DFT results

## HfIr4Zn2Sn (P4/mmm)
DFT (r2SCAN) results
imaginary part of the interband dielectric function at 3 eV: 17
imaginary part of the interband dielectric function at 5 eV: 10

## C18H16O2 (P2_1/c)
r²SCAN+rVV10 results
electron DOS effective mass: 3.7 m0
effective density of states for electrons at T = 300 K: 1.8e+20 per cm³
energy difference between the first and second conduction bands: 0.16 eV
effective hole mass: 4.0 m0
m_h* (DOS): 5.5 m0
effective density of states in the valence band at 300 K: 3.3e+20 per cm³

## Y2PdGa7 (P4mm)
DFT (r2SCAN) results
reflectivity (450 nm): 60 %
reflectivity (550 nm): 63 %
reflectivity (633 nm): 65 %
reflectivity (650 nm): 64 %

## La2Bi7O14 (P1)
r²SCAN+rVV10 results
Bader partial charge averaged over La sites: 2.21 e
Bader partial charge averaged over Bi sites: 1.87 e
Bader partial charge averaged over O sites: -1.25 e

## MgH2Se2O8 (P2_1/c)
DFT (r2SCAN) results
electron effective mass: 0.63 m0

## YPd15Sn4 (P4/mmm)
DFT (r2SCAN) results
reflectivity (450 nm): 59 %
reflectivity (550 nm): 66 %
reflectivity (633 nm): 65 %
reflectivity (650 nm): 65 %

## LiGd2MoO6 (C2/m)
r²SCAN+U results
⟨V_Bader⟩(Li): 2.9 Å3
⟨V_Bader⟩(Gd): 14.8 Å3
⟨V_Bader⟩(Mo): 9.1 Å3
⟨V_Bader⟩(O): 12.9 Å3

## Hf2Rh5GaB2 (P4/mbm)
DFT (r2SCAN) results
Bader partial charge averaged over Hf sites: 1.84 e
Bader partial charge averaged over Rh sites: -0.73 e
Bader partial charge averaged over Ga sites: 0.41 e
Bader partial charge averaged over B sites: -0.22 e

## CaCuZnSi2 (I-4m2)
DFT (r2SCAN) results
average interband ε₂ between 800 and 2500 nm: 9.5

## CoAl3O6 (R3)
r²SCAN+U results
EFG tensor eigenvalue V_zz for Co: -0.21 ×10²¹ V/m²
η_Q(Co): 0.00
Co quadrupolar coupling constant C_Q (absolute value): 2.08 MHz
highest nuclear quadrupole resonance frequency of cobalt: 0.446 MHz

## EuCu4Al8 (I4/mmm)
DFT (r2SCAN) results
N(E_F): 0.22 per eV per atom

## Ca2DyUO6 (R3)
r²SCAN+U results
electron effective mass: 6.70 m0